Simulation summary

Q: What does SG4 give for a neutral Sn vacancy (site 1 of 2) in AgSn2Sb3 (space group Cc) (36-atom cell, from the pure elements) (remark: doubtful: it includes the strain energy of another functional's geometry)?
A: The ΔE_f is 1.0 eV.

Task: estimate the PET-OMat-S (machine-learned potential) result for Al4 Au3 Ga2 La3 (space group Cm).
Answer: polycrystalline shear modulus in the Voigt-Reuss-Hill approximation 38.10 GPa, isotropic Young's modulus in the Voigt–Reuss–Hill (VRH) scheme 96.56 GPa, highest zone-center phonon frequency of the computed cell 301.8 cm-1, formation energy referenced to the R-3m phases of LaAuGa2 and LaAuAl2 0.086 meV/atom, VRH Poisson's ratio 0.267 and speed of sound (longitudinal, polycrystalline) 3.949 km/s

Task: estimate the DFT (LDA) result for MnCo2 (space group Cmcm).
Answer: electronic DOS in a window of about ±0.2 eV centered on the Fermi energy 1.200 states/eV per atom

Task: estimate the DFT (LDA) result for the (1 1 0) P1 Pt1 S1 surface (space group P213) (8.2 Å slab).
Answer: electronic DOS in a window of about ±0.2 eV centered on the Fermi energy 0.332 states/eV per atom

Q: What does PET-OMat-S+D3(BJ) (machine-learned potential) give for K substituting for Sr in SrAuP (space group P213) (1 in 8)?
A: The energy of substitution is 1.4 eV.

Q: What does DFT-HSE06 give for the W(Ge)^{0} defect in Ge2 Mo1 Si6 W3 (space group C2/m) (36-atom simulation cell, with respect to the elemental phases) (remark: doubtful: it includes the strain energy of another functional's geometry)?
A: The ΔE_f is 3.2 eV.

Task: estimate the DFT-HSE06 result for the (1 0 0) Cd5 S2 Se3 surface (space group C2) (9.5 Å slab).
Answer: ionization potential (IP) 6.3 eV

Q: What does HSEsol give for the (100) surface of CaYIr2Ga (space group Imm2) (10.1 Å film) (remark: doubtful: it includes the strain energy of another functional's geometry)?
A: The surface energy γ is 1.5 J/m².

Task: estimate the r2SCAN+rVV10 result for the V(P)^{0} defect (site 2 of 2) in Al3 N2 P1 (space group Cm) (36-atom simulation cell).
Answer: total magnetic moment per cell 1 Bohr magnetons and largest single-site spin moment (m_max) 0.100 Bohr magnetons

Task: estimate the SevenNet-0 (machine-learned potential) result for Al3 Co1 Ni2 Zr3 (space group P-62m).
Answer: single-crystal elastic constant C44 22.28 GPa, VRH Poisson's ratio 0.449, speed of sound (longitudinal, polycrystalline) 4.693 km/s, polycrystalline shear wave velocity 1.433 km/s and Debye temperature Θ_D from the average sound velocity 193.0 K

Task: estimate the DFT-PBEsol result for La4 O1 S1 Se4 (space group Amm2).
Answer: E_form -2.3 eV/atom

Q: What does DFT-r2SCAN give for the Pt(Ga)^{0} defect in Ga1 Pt1 Rh6 (space group C2/m) (32-atom simulation cell, with respect to the elemental phases)?
A: The ΔE_f is 1.2 eV.

Task: estimate the DFT-r2SCAN result for the V(Cs)^{0} defect (next to 4 F and 2 H) in Cs5 F4 H1 (space group I4/m) (30-atom simulation cell).
Answer: total magnetic moment per cell 1 Bohr magnetons and largest single-site spin moment (m_max) 0.339 Bohr magnetons

Q: What does DFT-PBEsol give for Mn1 Rh1 Ru1 Si1 (space group F-43m)?
A: The cell volume per atom is 13 Å³ per atom.

Task: estimate the rVV10 result for I1 Sb1 Zn1 (space group Cmcm).
Answer: bulk modulus B_0 23 GPa

Task: estimate the DFT-PBEsol result for the (0 0 1) Al6 Co1 Ga2 surface (space group Immm) (6.2 Å slab).
Answer: surface energy γ 1.0 J/m²